First-principles data

In experiments on HfN (Fm-3m), the work function is 3.7 eV. Within GGA-PBEsol, the (10-10) surface of HfN (P63/mmc) (8.1 Å film) is found to have a WF of 3.81 eV. Within rev-vdW-DF2, a freestanding sheet of OTl2 (#166) (1 layer) is found to have an electron affinity of 4.17 eV. A bismuth-for-tin substitution (Bi_Sn) (next to 2 S and 4 Se) in a sheet of GeSSe5Sn2 (1 in 6) was studied in GGA-PBEsol (remark: doubtful), where its WF equals 5.96 eV. Within MACE-MPA-0 (machine-learned potential), As substituting for P in Pd5InP (P4/mmm) (1 in 4) is found to have an energy of substitution of 0.55 eV. AsGaIn2P2 (#44) was studied in GGA-PBE, where its lattice constant a equals 4.148 Å, its b-axis length equals 4.165 Å, its unit-cell parameter c equals 17.71 Å, its calculated density equals 4.734 g/cc, its ⟨dNN⟩ equals 2.517 Å and its separation of the closest pair of atoms equals 2.446 Å. Within GGA-PBEsol, Ga5AlPN5 (Cm) is found to have a cell volume per atom of 12.5 A^3/atom. Within GGA-PBEsol, Li2CrF6 (P42/mnm) is found to have a lattice constant a of 4.578 Å, a unit-cell parameter c of 8.839 Å, a calculated density of 3.224 g/cc, a ⟨dNN⟩ of 1.863 Å and a separation of the closest pair of atoms of 1.816 Å. The (110) facet of K (#229) (14.9 Å film) was studied in r²SCAN, where its N(E) within ~0.2 eV of EF equals 0.851 states/eV per atom.